Simulation summary

We ran r²SCAN on Zr segregated at the Σ9 (221)[1-10] symmetric tilt grain boundary in fcc Rh (A = 0.87 nm² per solute) (remark: not checked against measurements; the host has moments that may be an artifact) and found that its solute energy at the fracture surface, left in place after cleavage, relative to substitutional solution in bulk Rh (negative = segregates) is -0.41 eV.